Simulation summary

## Hf2ZrSiO8 in I-4
r2SCAN+D3(BJ) results
mean electronic relative permittivity: 4.439
long-wavelength refractive index (mean over directions): 2.107
birefringence (extraordinary less ordinary index): -0.068